Within PBEsol on rescaled r²SCAN geometries, a free-standing 0.62 nm thick (110) film of CoSi (P213) (12 atomic layers, both faces Si-terminated and cut 0.58 Å above the next Co/Si layer, with 3.7 N atoms/nm² adsorbed in an ordered layer on the top face, 300 K, current along [001]) (remark: not checked against measurements; functionals differ widely on its moments) is found to have a ballistic conductance per unit width at E − EF = -0.2 eV of 1.89 G₀/nm, a ballistic conductance per unit width at E − EF = -0.1 eV of 2.18 G₀/nm, a ballistic conductance per unit width at E − EF = +0.1 eV of 2.39 G₀/nm and a ballistic conductance per unit width at E − EF = +0.2 eV of 2.08 G₀/nm.
Within PBEsol + non-self-consistent spin-orbit coupling on rescaled r²SCAN geometries, a freestanding 5.38 nm (001) film of ZrAl3 (I4/mmm) (D0_23, 37-layer slab, both surfaces Al-terminated, cut 2.14 Å above the underlying Al/Zr layer, T = 300 K, transport along [110]) (remark: not checked against measurements) is found to have a ballistic Landauer conductance per width of 29.9 G₀/nm, a G_ballistic/A of 0.432 ×10¹⁵ S/m², a bulk-normalized ballistic conductance per area of 0.995 and an electrical conductivity normalized to the bulk value for the same constant relaxation time of 0.931.
Within PBEsol + non-self-consistent spin-orbit coupling on rescaled r²SCAN geometries, a freestanding 3.01 nm (11-20) film of Os (P6_3/mmc) (conduction along [1-100] at 300 K, 22 atomic planes thick) (remark: not checked against measurements; functionals differ widely on its moments) is found to have a ballistic conductance per unit width at E − EF = -0.2 eV of 20.7 G₀/nm, a ballistic conductance per unit width at E − EF = -0.1 eV of 21.0 G₀/nm, a ballistic conductance per unit width at E − EF = +0.1 eV of 19.9 G₀/nm and a ballistic conductance per unit width at E − EF = +0.2 eV of 19.8 G₀/nm.
Within DFT (r2SCAN), a freestanding 1.86 nm (0001) film of Ti (P6_3/mmc) (conduction along [11-20] at 300 K, 8 atomic planes thick) (remark: not checked against measurements; magnetic here, unlike the bulk, perhaps spuriously; functionals differ widely on its moments) is found to have a ballistic conductance per unit width at E − EF = -0.2 eV of 11.9 G₀/nm, a ballistic conductance per unit width at E − EF = -0.1 eV of 12.1 G₀/nm, a ballistic conductance per unit width at E − EF = +0.1 eV of 16.5 G₀/nm and a ballistic conductance per unit width at E − EF = +0.2 eV of 20.8 G₀/nm.
A freestanding 1.26 nm (101) film of Al3Ru2 (I4/mmm) (21-layer slab, Al-terminated on both sides, outermost Al–Al interlayer spacing 0.58 Å before relaxation, transport along [1-1-1] at 300 K) was studied in PBEsol on rescaled r²SCAN geometries (remark: not checked against measurements), where its ballistic conductance per unit width at E − EF = -0.2 eV equals 4.97 G₀/nm, its ballistic conductance per unit width at E − EF = -0.1 eV equals 5.86 G₀/nm, its ballistic conductance per unit width at E − EF = +0.1 eV equals 4.92 G₀/nm and its ballistic conductance per unit width at E − EF = +0.2 eV equals 4.04 G₀/nm.
A free-standing 1.25 nm thick (110) film of PtAl2 (Fm-3m) (6 atomic layers, 300 K, current along [1-10]) was studied in DFT (r2SCAN) (remark: not checked against measurements), where its ballistic Landauer conductance per width equals 10.5 G₀/nm, its G_ballistic/A equals 0.649 ×10¹⁵ S/m², its bulk-normalized ballistic conductance per area equals 0.729 and its electrical conductivity normalized to the bulk value for the same constant relaxation time equals 0.523.
Within DFT (r2SCAN), a freestanding 3.1 nm (110) film of AlSc (Pm-3m) (conduction along [1-10] at 300 K, 13 atomic planes thick) (remark: not checked against measurements) is found to have a ballistic conductance per unit width at E − EF = -0.2 eV of 15.0 G₀/nm, a ballistic conductance per unit width at E − EF = -0.1 eV of 14.9 G₀/nm, a ballistic conductance per unit width at E − EF = +0.1 eV of 14.9 G₀/nm and a ballistic conductance per unit width at E − EF = +0.2 eV of 16.0 G₀/nm.
Within PBEsol on rescaled r²SCAN geometries, a free-standing 0.43 nm thick (111) film of IrAl (Pm-3m) (5 atomic layers, both faces Al-terminated, 300 K, current along [1-21]) (remark: not checked against measurements) is found to have a ballistic Landauer conductance per width of 3.66 G₀/nm, a G_ballistic/A of 0.658 ×10¹⁵ S/m², a bulk-normalized ballistic conductance per area of 2.02 and an electrical conductivity normalized to the bulk value for the same constant relaxation time of 0.976.